First-principles data

(100) Cs2GeF2Cl4 surface (space group I4/mmm), 7.0 Å film by DFT-HSE06 → calculated minimum direct band gap 4.997 eV
Ta4ZnC2P (space group P-6m2), silicon at the carbon position, 1 in 8 by DFT-r2SCAN → DOS within ~0.4 eV of E_F 0.307 states/eV per atom